Calculated properties

With r²SCAN + spin-orbit coupling, we obtain for Fe<sub>2</sub>TaSc [P4/mmm] an orbital moments (spins along c, Fe) of 0.020 μB and an orbital moments (spins along a, Fe) of 0.017 μB. Calculations on FeSr<sub>2</sub>SbO<sub>6</sub> [I4/m] with r²SCAN + spin-orbit coupling yield an orbital moments (spins along c, Fe) of 0.015 μB and an orbital moments (spins along a, Fe) of 0.015 μB. Calculations on AlMnCrB<sub>2</sub> [Amm2] with r²SCAN + spin-orbit coupling yield an orbital moments (spins along [0 1 0.22], Cr) of 0.002 μB, an orbital moments (spins along [0 1 0.22], Mn) of 0.012 μB, an orbital moments (spins along a, Cr) of 0.002 μB and an orbital moments (spins along a, Mn) of 0.011 μB. With r²SCAN + spin-orbit coupling, we obtain for Rh<sub>2</sub>Ba<sub>3</sub>O<sub>9</sub> [R-3c] an orbital moments (spins along c, Rh) of 0.001 μB and an orbital moments (spins along a, Rh) of 0.009 μB. Calculations on CrMnTl<sub>2</sub>S<sub>4</sub> [Fddd] with r²SCAN + spin-orbit coupling yield an orbital moments (spins along b, Mn) of 0.008 μB, an orbital moments (spins along b, Cr) of -0.011 μB and an orbital moments (spins along c, Mn) of 0.010 μB. With r²SCAN + spin-orbit coupling, we obtain for CoNi4Pt3 [C2/m] an orbital moments (spins along [−0.78 0 1], Co) of 0.088 μB and an orbital moments (spins along [0.12 0 1], Co) of 0.083 μB. Calculations on Sc6MnSn2 [P-62m] with r²SCAN + spin-orbit coupling yield an orbital moments (spins along c, Mn) of 0.011 μB and an orbital moments (spins along a, Mn) of 0.009 μB. Calculations on Zn<sub>2</sub>Rh<sub>5</sub>Cr [I4/mmm] with r²SCAN + spin-orbit coupling yield an orbital moments (spins along c, Cr) of 0.014 μB and an orbital moments (spins along a, Cr) of 0.016 μB. Calculations on SnIrFeHf [F-43m] with r²SCAN + spin-orbit coupling yield an orbital moments (spins along c, Fe) of 0.052 μB, an orbital moments (spins along a, Fe) of 0.048 μB and an orbital moments (spins along a, Ir) of 0.009 μB. Calculations on Co<sub>2</sub>HfP<sub>2</sub> [I4/mmm] with r²SCAN + spin-orbit coupling yield an orbital moments (spins along a, Co) of 0.022 μB. Calculations on Pt<sub>2</sub>IrRh<sub>2</sub>Ni<sub>2</sub> [C2/m] with r²SCAN + spin-orbit coupling yield an orbital moments (spins along [1 0 0.43], Ni) of 0.056 μB, an orbital moments (spins along [1 0 0.43], Rh) of 0.067 μB, an orbital moments (spins along [1 0 0.43], Ir) of 0.045 μB, an orbital moments (spins along [1 0 0.43], Pt) of 0.058 μB, an orbital moments (spins along [−0.13 0 1], Ni) of 0.040 μB and an orbital moments (spins along [−0.13 0 1], Rh) of 0.051 μB. Calculations on Pt<sub>9</sub>Fe<sub>2</sub>Mg [P4/mmm] with r²SCAN + spin-orbit coupling yield an orbital moments (spins along c, Fe) of 0.059 μB and an orbital moments (spins along a, Fe) of 0.048 μB. With r²SCAN + spin-orbit coupling, we obtain for AcMnTlBr<sub>6</sub> [P-31c] an orbital moments (spins along c, Mn) of 0.012 μB and an orbital moments (spins along [1 −1 0], Mn) of 0.012 μB. Calculations on SrGeIrO6 [P-31c] with r²SCAN + spin-orbit coupling yield an orbital moments (spins along [0.20 0 1], Ir) of -0.038 μB, an orbital moments (spins along [0.20 0 1], O) of 0.016 μB, an orbital moments (spins along [1 0 −0.04], Ir) of 0.000 μB and an orbital moments (spins along [1 0 −0.04], O) of 0.010 μB. With r²SCAN + spin-orbit coupling, we obtain for Pd<sub>6</sub>RhMg [P4/mmm] an orbital moments (spins along c, Rh) of 0.093 μB and an orbital moments (spins along a, Rh) of 0.129 μB. Calculations on Fe<sub>2</sub>Mn [I4<sub>1</sub>/amd] with r²SCAN + spin-orbit coupling yield an orbital moments (spins along c, Mn) of 0.006 μB and an orbital moments (spins along a, Mn) of 0.005 μB. With r²SCAN + spin-orbit coupling, we obtain for Ni<sub>12</sub>MnGe<sub>3</sub> [P4/mmm] an orbital moments (spins along c, Mn) of 0.013 μB and an orbital moments (spins along a, Mn) of 0.015 μB. Calculations on Pt<sub>4</sub>PdMn<sub>3</sub> [Cmmm] with r²SCAN + spin-orbit coupling yield an orbital moments (spins along a, Pd) of 0.010 μB. With r²SCAN + spin-orbit coupling, we obtain for Pt<sub>3</sub>RhNi<sub>2</sub> [Cmmm] an orbital moments (spins along c, Rh) of 0.075 μB and an orbital moments (spins along a, Rh) of 0.041 μB. Calculations on TaMn2Pt9 [P4/mmm] with r²SCAN + spin-orbit coupling yield an orbital moments (spins along c, Ta) of -0.008 μB, an orbital moments (spins along c, Mn) of 0.026 μB, an orbital moments (spins along a, Ta) of -0.006 μB and an orbital moments (spins along a, Mn) of 0.026 μB. Calculations on Zn<sub>2</sub>RhMn [I4/mmm] with r²SCAN + spin-orbit coupling yield an orbital moments (spins along c, Mn) of 0.012 μB, an orbital moments (spins along c, Rh) of 0.019 μB, an orbital moments (spins along a, Mn) of 0.013 μB and an orbital moments (spins along a, Rh) of 0.027 μB. With r²SCAN + spin-orbit coupling, we obtain for ZnAu<sub>3</sub>Ti [C2/m] an orbital moments (spins along [1 0 0.59], Ti) of 0.021 μB and an orbital moments (spins along b, Ti) of 0.024 μB. Calculations on NiCoSc [Imma] with r²SCAN + spin-orbit coupling yield an orbital moments (spins along c, Sc) of -0.007 μB. With r²SCAN + spin-orbit coupling, we obtain for FeTlBr<sub>4</sub> [Pnna] an orbital moments (spins along c, Fe) of 0.067 μB and an orbital moments (spins along b, Fe) of 0.066 μB. With r²SCAN + spin-orbit coupling, we obtain for Rh<sub>4</sub>Fe<sub>3</sub>Sc [P4/mmm] an orbital moments (spins along c, Rh) of 0.058 μB and an orbital moments (spins along a, Rh) of 0.058 μB. With r²SCAN + spin-orbit coupling, we obtain for VZr<sub>6</sub>As<sub>2</sub> [P-62m] an orbital moments (spins along [210], V) of -0.020 μB. Calculations on CoNi<sub>2</sub>Se<sub>2</sub> [Ibam] with r²SCAN + spin-orbit coupling yield an orbital moments (spins along c, Ni) of 0.026 μB, an orbital moments (spins along c, Co) of 0.042 μB, an orbital moments (spins along a, Ni) of 0.039 μB and an orbital moments (spins along a, Co) of 0.025 μB. Calculations on MnHgS<sub>2</sub> [R-3m] with r²SCAN + spin-orbit coupling yield an orbital moments (spins along c, Mn) of 0.005 μB and an orbital moments (spins along a, Mn) of 0.002 μB. With r²SCAN + spin-orbit coupling, we obtain for Fe14NiIr [Cmmm] an orbital moments (spins along b, Ni) of 0.059 μB, an orbital moments (spins along b, Ir) of 0.070 μB and an orbital moments (spins along c, Ir) of 0.072 μB. With r²SCAN + spin-orbit coupling, we obtain for CuCo<sub>5</sub>Hf<sub>6</sub> [Immm] an orbital moments (spins along b, Cu) of 0.012 μB. Calculations on VKAsI<sub>6</sub> [P312] with r²SCAN + spin-orbit coupling yield an orbital moments (spins along [0.04 0 1], V) of 0.016 μB, an orbital moments (spins along [0.04 0 1], I) of 0.004 μB and an orbital moments (spins along [120], I) of 0.004 μB. Calculations on SnCrO<sub>4</sub> [C2/m] with r²SCAN + spin-orbit coupling yield an orbital moments (spins along b, Cr) of -0.037 μB.